First-principles data

At the r2SCAN level, barite-type anhydrous calcium sulfate shows an energy offset between the first and second valence bands of 0.00 eV.
According to r2SCAN+U, N₃NiO₉ (space group #46) has an elastic stiffness constant C44 of 19.1 GPa, an elastic stiffness constant C55 of 3.7 GPa and an elastic stiffness constant C66 of 6.3 GPa.
According to r2SCAN+U, RbFeP₂O₇ (rubidium iron diphosphate) (space group #14) has a 2p-projected electron count per O site in the occupied bands of 5.1 and a centroid of the occupied O 2p PDOS (E_VBM = 0) of -2.85 eV.
According to r2SCAN, H₆MnNaSr (space group #216) has a 3d-projected electron count per Mn site in the occupied bands of 5.8, a centroid of the occupied Mn 3d PDOS (E_VBM = 0) of -2.61 eV, a 1s-projected electron count per H site in the occupied bands of 1.4 and a centroid of the occupied H 1s PDOS (E_VBM = 0) of -3.88 eV.
At the r2SCAN level, La₂Ni₂Zn (space group #15) shows a volume of 20 Å³/atom.
According to r2SCAN, PrNiIn (space group P-62m) has a bare intraband plasma frequency ħω_p of 3.33 eV, a lowest principal unscreened plasma frequency of 2.80 eV, a ħω of the lowest plasmon of 12.69 eV, a solar absorptivity of the opaque material of 42 %, a luminous transmittance of a 10 nm thick film of 22 % and a bandwidth of hyperbolic dispersion of 0.00 eV.
According to HSE06, ordered Ba₂AsI₀.₅Cl₀.₅ (space group #10) has a theoretical energy band gap of 1.7 eV.
According to HSE06, CaOSeZn (space group #36) has a theoretical smallest direct band-gap energy Eg,dir of 3.21 eV and a theoretical band gap including spin-orbit coupling of 3.18 eV.
At the r2SCAN level, Ni₃Rh₃Sc₂ (space group #47) shows an avg. Bader vol. (Sc) of 9.2 Å3, an avg. Bader vol. (Ni) of 13.1 Å3 and an avg. Bader vol. (Rh) of 17.4 Å3.
According to r2SCAN+rVV10, CdGaSSb (space group #160) has an energy offset between the first and second valence bands of 0.00 eV.
At the r2SCAN+U+rVV10 shifted to the HSE06 gap level, Cl₆MoNa₂ (space group #148) shows a refractive index perpendicular to the c axis at 589 nm of 1.98 and a refractive index at 589 nm for light polarized along c of 2.05.
According to r2SCAN, Ga₃MnPt₁₂ (space group #123) has a modulus of the Mn atomic spin moment with SO coupling of 4.06 μB.